formula  symmetry  case  functional  electron affinity [eV]  measured
Gd4GeO8(110)  Pnma, orthorhombic  top layer Gd, then O, O, O, 2 O, Gd, GdO, Ge, GdO, O, O, GdO, Ge, GdO, Gd, 2 O, O, O, O, Gd, Gd, O, O, O, 2 O and Gd, from the bulk band edges  HSE06  0.16  -
Cu2CdGeSe3S(001)  Cm, monoclinic  top layer half a plane of Cu, then SeS, from the bulk band edges  HSE06  4.43  -
Ti3Sn5S12(10-1)  Pm, monoclinic  top layer Sn, then S, 2 S and Sn, from the bulk band edges  HSE06  3.70  -
ordered Sr0.5Ca0.5O(10-17)  R-3m, rhombohedral  top layer half a plane of Sr, then O, from the bulk band edges  r2SCAN  -0.44  -
huntite-type yttrium gallium borate(01-12)  -  top layer O, then YBO (out of YGaB2O2) and O, from the bulk band edges  r2SCAN  1.85  -
Bi2NiGaO6  R3  (0001) surface, ending in Bi over 3 O, from the bulk band edges  r2SCAN  3.82  -
hexagonal gadolinia(0001)  -  top layer O, then Gd, from the bulk band edges  r2SCAN  1.89  Gd2O3 (Ia-3): electron affinity 2.5 eV
CsOH·2H2O(110)  Pca2_1, orthorhombic  top layer 2 H (out of OH2), then OH3 (out of O2H4), half a plane of H, OH (out of O2H4), O (out of OH2) and OH, from the bulk band edges  HSE06  0.08  -